Calculated properties

PW91 predicts that BiSbSe3 [R3m] (R3m order with 50% unlike pairs) (remark: doubtful: it includes the strain energy of another functional's geometry) has a relative energy taking the R3m atomic ordering with 33% unlike-species pairs as zero of -3.635 meV per atom.

PET-OMAD-S+D3(BJ) (machine-learned potential) gives ordered AlSe0.5S0.5 [#160] (R3m order with 17% unlike pairs) a relative energy taking the R3m atomic ordering with 33% unlike-species pairs as zero of -0.303 meV per atom.